[rev-vdW-DF2] the reaction Zr(CH3C(CH2)CH3)F3* → ZrF3* + CH3C(CH2)CH3* on Al-terminated D023-ZrAl3(110) (remark: this method puts whole depositions too far uphill): Δ_rE for separately adsorbed species = 0.53 eV
[r2SCAN+rVV10//rev-vdW-DF2] reaction Ir(acac)(CO)2* → Ir(CH3C(O)CHC(CH2)O)(CO)2* + H* on Ir(100), acac: acetylacetonate (remark: this method puts whole depositions too far uphill): Δ_rE for separately adsorbed species = -1.06 eV
[optB88-vdW//rev-vdW-DF2] the reaction N2H4* → NH2NH* + H* on Rh(111) precovered with 9.9 CO per nm², 1.01 nm² cell (remark: not checked against measurements): Δ_rE for separately adsorbed species = 0.26 eV
[r2SCAN+rVV10//rev-vdW-DF2] the reaction CHCCHCCF2* → CCCHCCF2* + H* on Al/Cu-terminated θ-CuAl2(101) (remark: not checked against measurements): Δ_rE for separately adsorbed species = 0.09 eV
[optB88-vdW//rev-vdW-DF2] the reaction Al(N(CH3)2)3Cl* → Al(N(CH3)2)3* + Cl* on Al/Ru-terminated RuAl(110) (remark: this method puts whole depositions too far uphill): Δ_rE for separately adsorbed species = -0.21 eV
[r2SCAN+rVV10] otherwise H-covered Ge(001) with a (2×1) reconstruction, reaction Cl* + H* → HCl(g) (recombinative desorption) at neighbouring atoms of two dimers in one row (Ge-Cl and Sn-H), 2.56 nm² cell (remark: not checked against measurements): reaction energy to the separated products = 1.94 eV
[optB88-vdW//rev-vdW-DF2] reaction Al(CH3CH(CH2)CH3)2* + CuCl* → Al(CH3CH(CH2)CH3)2Cl* + Cu* on Al/Cu-terminated η2-CuAl(001) (axes b < c < a) (remark: this method puts whole depositions too far uphill): Δ_rE for separately adsorbed species = -0.10 eV
[RPBE//rev-vdW-DF2] the reaction MoI2* → MoI* + I* on Si-terminated Mo5Si3(110) (remark: this method puts whole depositions too far uphill): Δ_rE for separately adsorbed species = 0.49 eV